Simulation summary

gaseous MgCl(NEtMe), name: chloro(ethylmethylamido)magnesium by ωB97M-V without VV10//ωB97X-D3(BJ) => dipole moment μ 2.60 D
gaseous TaH3(HCOO)Cp by ωB97X-D3(BJ) => μ 3.16 D
gaseous GeH(CH2CH3)3 by ωB97X-D3(BJ) => μ 0.57 D
gaseous Mo(PH2)Cl3 by ωB97X-D3(BJ) => μ 0.77 D
gaseous WO(CH3C(O)O)Cl3 by ωB97X-D3(BJ) => μ 3.28 D
gaseous GeH2ClGeCl3 by ωB97X-D3(BJ) => μ 2.39 D
gaseous GaH2(CH3) by ωB97X-D3(BJ) => μ 0.77 D
gaseous NbI(CO)4 by ωB97X-D3(BJ) => μ 0.41 D